Calculated properties

| formula | symmetry | system | functional | remark | result |
|---|---|---|---|---|---|
| amorphous SiO2 surface carrying 4.1 × 10¹⁴ OH/cm² | - | band of the C-H stretch of CH2 bonded to C and N (the higher in wavenumber of 2 such; one mode per cell) at the reacting site before the step O-H* + O-Hf(NEtMe)3* → (O)2Hf(NEtMe)2* + HNEtMe (earlier: Hf(NEtMe)4 binds at O-H and loses NEtMe as HNEtMe), 1.5 nm² cell | DFT (PBEsol) | such values missed their lab check in r2SCAN+rVV10; one small patch, and a learned potential made the glass | harmonic wavenumber 2911 cm-1 |
| monoclinic hafnium oxide | P2_1/c, no. 14 | H_i-F_i associate, charge +1, C1 symmetry, local vibrational mode: the highest of 3, mainly a stretch of O-H | r2SCAN meta-GGA | - | harmonic wavenumber 3561 cm-1; harmonic wavenumber (D in place of the defect's H) 2590 cm-1; harmonic wavenumber (¹⁸O in place of ¹⁶O at an O 0.97 Å from the defect's H) 3550 cm-1 |
| Si(100)-(2×1):H,NH2 (one of each per dimer, NH2 at the same end of every dimer in a row) | - | band of the scissor of NH2 bonded to Si (4 modes per cell) at the reacting site before the step N-H* + MoO2Cl2 → N-MoO2Cl* + HCl, 1.2 nm² cell | r2SCAN+rVV10 | - | harmonic wavenumber (intensity-weighted mean) 1568 cm-1; harmonic wavenumber with D in place of H 1162 cm-1 |
| β-silicon nitride | P6_3/m, no. 176 | Ge_Si-C_N associate, charge -1, C1 symmetry, local vibrational mode: the only one | PBEsol at r2SCAN's lattice | - | harmonic wavenumber 1176 cm-1 |